DFT results

According to ωB97X-D3(BJ), the oxidative addition of CH3CH2I at the Ir centre of Ir(Me-amd)(CO)2 in the gas phase to yield Ir(Me-amd)(C2H5)I(CO)2 (Me-amd: N,N'-dimethylacetamidinate) (remark: the path may end in a higher isomer of the product) has a C-I distance (broken bond, in the product) of 4.83 Å, a C-I Mayer bond order (broken bond, in the product) of 0.14, a Ir-C distance (new bond in the product) of 2.11 Å, a Ir-C Mayer bond order (new bond in the product) of 0.82, a Ir-I distance (new bond in the product) of 2.73 Å and a Ir-I Mayer bond order (new bond in the product) of 0.65.